DFT results

r²SCAN+U gives Co₂F₈SrZn (#10) an effective mass of holes at 5° to the ab-plane normal of 17 m_e.

r²SCAN+rVV10 gives AsCl₆NaTl₂ (#148) an atomic volume of 26.5 Å³/atom.

r²SCAN gives Ga₉Rh₄Sc₁₁ (#65) a D(EF) of 0.50 per eV per atom.

r²SCAN predicts that Zr3MnN (Cmcm) has a Bader volume averaged over Zr sites of 16.6 Å3, a Bader volume averaged over Mn sites of 24.1 Å3 and a Bader volume averaged over N sites of 12.4 Å3.